At the PET-OMAD-S (machine-learned potential) level, Al1 Au2 Pd3 (space group #65) shows a ΔE_f of -0.47 eV per atom. At the PBEsol level, Ag1 F1 H5 Sb1 (space group #107) shows a ΔE_f of -0.04 eV per atom. According to BLYP, Ga2 La1 Pd2 Sc1 (space group #164) (remark: doubtful: it includes the strain energy of another functional's geometry) has a ΔE_f of -0.82 eV per atom. According to PBEsol, Ba1 Ni2 O6 Sr1 (space group #187) has a ΔE_f of -1.76 eV per atom. At the PET-MAD-S 1.6 (machine-learned potential) level, Cd2 S2 Se1 Te3 Zn4 (space group #8) shows a ΔE_f of -0.72 eV per atom. At the r2SCAN level, Al2 Co16 Nb5 Ti1 (space group #69) shows a ΔE_f of -0.09 eV per atom. At the rVV10 level, Mo1 Nb1 S3 Se1 (space group #8) shows a ΔE_f of -0.98 eV per atom. According to SCAN, Al2 Ge1 O5 (space group #63) (remark: doubtful: it includes the strain energy of another functional's geometry) has a ΔE_f of -2.80 eV per atom. At the HSE06 level, Ca2Rh6B (space group Fm-3m) (remark: doubtful: it includes the strain energy of another functional's geometry) shows a ΔE_f of -0.43 eV per atom. According to r2SCAN, La2C2N4ClF (space group Pm) has a ΔE_f of -1.70 eV per atom. According to PET-OMat-S (machine-learned potential), Al5 Co2 Pt2 Ru1 (space group #38) has a ΔE_f of -0.76 eV per atom. According to r2SCAN, Cl4 Cs2 I2 Ta1 (space group #139) has a ΔE_f of -1.71 eV per atom. At the HSE06 level, RuRhCoAl3 (space group P3m1) (remark: doubtful: it includes the strain energy of another functional's geometry) shows a ΔE_f of -0.94 eV per atom. At the HSE06 level, Cu1 Te2 Ti6 (space group #189) shows a ΔE_f of -0.40 eV per atom. According to PBEsol, TaNb3Ni2Si4 (space group Cm) has a ΔE_f of -0.78 eV per atom. According to PET-MAD-S 1.6+D3(BJ) (machine-learned potential), Ge1 S1 Se3 Sn1 (space group #8) has a ΔE_f of -0.33 eV per atom. According to HSE06, As1 Rh1 Zr1 (space group #62) has a ΔE_f of -1.34 eV per atom. According to HSE06, Ga2 N1 Ti3 (space group #213) has a ΔE_f of -0.99 eV per atom. According to MS1, Br4 Fr1 K2 Rb1 (space group #10) has a ΔE_f of -1.91 eV per atom. According to r2SCAN, Rh3 Sn1 (space group #221) has a ΔE_f of -0.25 eV per atom. According to r2SCAN, Al3 Ru1 Sn2 Y3 (space group #189) has a ΔE_f of -0.76 eV per atom. At the PET-OMat-S (machine-learned potential) level, U2RuC2 (space group I4/mmm) shows a ΔE_f of -0.33 eV per atom. According to vdW-DF-cx, Ga1 In1 N3 Sc1 (space group #9) (remark: doubtful: it includes the strain energy of another functional's geometry) has a ΔE_f of -0.92 eV per atom. According to r2SCAN+D3(BJ), WMo3ReS10 (space group Cm) has a ΔE_f of -0.92 eV per atom. At the HSE06+D3(BJ) level, a sheet of Hf1 S1 Te5 Zr2 (space group #8) (1 layer) (remark: doubtful: it includes the strain energy of another functional's geometry) shows a ΔE_f of -0.95 eV per atom. At the MS-B86bl level, Cu2 Hg1 S2 Se2 Sn1 (space group #42) (remark: doubtful: it includes the strain energy of another functional's geometry) shows a ΔE_f of -0.19 eV per atom. According to LDA, Ca1 Cu2 Mg2 (space group #36) (remark: doubtful: it includes the strain energy of another functional's geometry) has a ΔE_f of -0.08 eV per atom. At the PBEsol level, Au1 Cu1 In6 La6 Pt4 (space group #189) shows a ΔE_f of -0.86 eV per atom. At the rVV10 level, a sheet of Al2 Mg2 S3 Te2 (space group #164) (1 layer) shows a ΔE_f of -1.05 eV per atom. According to r2SCAN, Al1 In3 Sc2 Te8 (space group #12) has a ΔE_f of -0.73 eV per atom. According to SevenNet-0 (machine-learned potential), W6Ni7 (space group R-3m) has a ΔE_f of -0.17 eV per atom. At the BLYP level, Ca2 Co1 Ni1 O2 (space group #121) (remark: doubtful: it includes the strain energy of another functional's geometry) shows a ΔE_f of -1.52 eV per atom.